At the DFT-HSE06 level, a neutral native beryllium interstitial (Be_i) in Zn6BeS4Te3 (No. 8) (28-atom simulation cell, with respect to the elemental phases) (remark: doubtful: it includes the strain energy of another functional's geometry) shows a defect formation energy of 2.84 eV. According to vdW-DF, In2KCsF6 (No. 146) has a K_0 of 30 GPa.